Simulation summary

DFT (PBE) run on C54 titanium disilicide, Ta dopant on a Ti site, 1 in 12 finished: substitution energy = 0.2 eV
MACE-MPA-0+D3(BJ) (machine-learned potential) run on sulfur in #154, Sb substitutional, 1 in 27 finished: substitution energy = -0.1 eV